Simulation summary

HfFeRuGe (F-43m); r²SCAN; stiffness matrix element C11 378 GPa; stiffness matrix element C12 142 GPa; stiffness matrix element C44 105 GPa
PdIn6 (P4/mmm); r²SCAN (remark: elastically unstable); stiffness matrix element C11 74.8 GPa; stiffness matrix element C12 42.6 GPa; stiffness matrix element C13 39.7 GPa; stiffness matrix element C33 67.4 GPa; stiffness matrix element C44 -9.0 GPa; stiffness matrix element C66 16.4 GPa
BiMnSbO6 (P-31c); r2SCAN+U; stiffness matrix element C11 294 GPa; stiffness matrix element C12 128 GPa; stiffness matrix element C13 103 GPa; stiffness matrix element C33 184 GPa; stiffness matrix element C44 77.7 GPa; stiffness matrix element C15 23.0 GPa
SrAg2V4O12 (P4/nbm); r²SCAN; stiffness matrix element C11 92.7 GPa; stiffness matrix element C12 47.3 GPa; stiffness matrix element C13 45.9 GPa; stiffness matrix element C33 75.7 GPa; stiffness matrix element C44 24.0 GPa; stiffness matrix element C66 23.0 GPa